Computed values

KAu2PO4 [I-42m]
functional: revTPSS
remark: doubtful: it includes the strain energy of another functional's geometry
E$_{form}$: -1.04 eV/atom

TiSiC$_{2}$ [No. 186]
functional: PBEsol
E$_{form}$: -0.10 eV/atom

VO2 [Pa-3]
functional: SOGGA11
E$_{form}$: -1.71 eV/atom
measured: VO2 (monoclinic, P21/c): formation enthalpy -718 kJ/mol (298 K)

La2Co2Sn [R-3m]
functional: r2SCAN
E$_{form}$: -0.07 eV/atom

ordered SnS$_{0.6}$Te$_{0.4}$ [No. 71]
functional: r²SCAN+rVV10
E$_{form}$: -0.37 eV/atom

Cu$_{4}$PtCo$_{3}$ [No. 10]
functional: OFR2
remark: doubtful: it includes the strain energy of another functional's geometry
E$_{form}$: 0.09 eV/atom

Al$_{4}$GaY$_{2}$Si [No. 38]
functional: HSE06
E$_{form}$: -0.50 eV/atom

Hg$_{3}$STe$_{2}$ [No. 1]
functional: PBEsol
E$_{form}$: -0.11 eV/atom